DFT results

At the HSE06-D3(BJ)//r2SCAN+rVV10 level, the etch step F2(g) → F (on a further Si and a further Si) + F (on the site's own Si), with the surface's Si-Si parted (the first reaction of F2 near the Si-Ge back bond of (*Ge)2SiF2; once the site has reacted with 1 F2; Ge in place of three of the site's Si neighbours) on Si(100)-(2×1):F with one F on each dimer atom (A = 1.18 nm² per surface cell) (remark: not checked against measurements) shows an E_ads of the reactant prior to reaction (more negative = stronger binding) of -0.04 eV and a reaction energy ΔEr from the isolated reactants to the product of -5.81 eV.